Crystal & Symmetry & Case & Theory & Remark & Result & measured \\
\hline
cubic Ag$_5$Ca & #216 & - & vdW-DF & - & enthalpy of formation -0.20 eV atom⁻¹ & - \\
tetragonal CoGeZr & #129 & - & r2SCAN & - & enthalpy of formation -0.66 eV atom⁻¹ & - \\
monoclinic CdO$_2$PSe & #12 & - & rVV10 & - & calculated lowest direct bandgap 1.736 eV & - \\
orthorhombic CdMg$_7$O$_8$ & #65 & - & DD-r2SCANH & - & calculated lowest direct bandgap 6.727 eV & - \\
orthorhombic PtRu$_2$Sc$_3$ & #65 & - & PET-OMat-S (machine-learned potential) & - & enthalpy of formation -0.81 eV atom⁻¹ & - \\
trigonal C$_2$N$_3$Ta$_4$W & #156 & - & PBEsol+SOC & - & calculated energy band gap 0.00 eV & - \\
rhombohedral IrKSe$_2$ & #160 & - & HISS+SOC & - & calculated lowest direct bandgap 2.560 eV & - \\
Ta2O5 & Pmmn & -3% biaxial strain in the (001) plane & HSE06 & - & calculated energy band gap 4.35 eV & unstrained Ta2O5 (phase not stated): band gap 3.9 eV \\
NaAuAl2Se4 & I-4 & - & PBEsol & - & V/N 24.9 A^3/atom & - \\
triclinic Cl$_6$FeLi & #2 & lattice fixed to that of LiRuCl$_6$ & optPBE-vdW & - & magnetization M 0.00 μB per atom & - \\
orthorhombic Al$_3$GaInP$_5$ & #44 & under biaxial strain of +0.5% in the (001) plane & PBEsol & without LO-TO splitting & highest Γ-point phonon frequency 455 cm^-1 & - \\
K2NiF4-type Ba$_2$O$_4$Zr & - & +1% uniaxial strain parallel to [100] & PBEsol & without LO-TO splitting & highest Γ-point phonon frequency 536 cm^-1 & - \\
tetragonal Al$_2$AsCuSe$_2$ & #119 & - & MS2 & doubtful: it includes the strain energy of another functional's geometry & enthalpy of formation -0.61 eV atom⁻¹ & - \\
trigonal Ga$_2$Ir$_2$MgY & #164 & (0001) in-plane biaxial strain of +2%, no out-of-plane cell relaxation & PBEsol & - & N(E) within ~0.2 eV of E$_F$ 0.342 states/eV per atom; strain-induced change in total energy 13.96 meV/atom; half-trace of the in-plane stress tensor (compression negative) 6.319 GPa & - \\
tetragonal TaP (tantalum monophosphide) & #109 & - & Hartree-Fock+SOC & - & V/N 16.4 A^3/atom & - \\
trigonal AsAu$_2$Ca$_2$P & #156 & - & HSE06 & doubtful & compression modulus 70 GPa & - \\